Computed values

rMS-RPBEl gives TaMo3 (Fm-3m, No. 225) a volume of 16 Å³/atom.

PBEsol predicts that Sc2InAl2N5 (R3m) has a formation energy of -1.2 eV/atom.

HSE06 gives Ta2Si (I4/mcm, No. 140) a density of states within about 0.2 eV of the Fermi level of 0.380 states/eV per atom.

PBEsol gives ordered SnSe0.6Te0.4 (C2/m, No. 12) a formation energy of -0.4 eV/atom.

PBEsol gives Ca2LiO2Br (R-3m, No. 166) an electron effective mass of 0.49 m_e.

MACE-MPA-0 (machine-learned potential) gives MgGaNO (Pca21, No. 29) a volume of 12 Å³/atom.

optB88-vdW gives HfW2O8 (P-3m1, No. 164) a lowest optical phonon at the zone centre (negative if imaginary) of 99.74 cm⁻¹.

r2SCAN predicts that CsKSeS (P3m1) has a lowest optical phonon at the zone centre (negative if imaginary) of 67.06 cm⁻¹, a mean lattice thermal conductivity at 300 K of 0.865 W/(m K), a lattice thermal conductivity across the c axis at 300 K of 0.919 W/(m K), a lattice thermal conductivity along the c axis at 300 K of 0.757 W/(m K) and a mean lattice thermal conductivity at 300 K with a single isotope of each element of 0.866 W/(m K).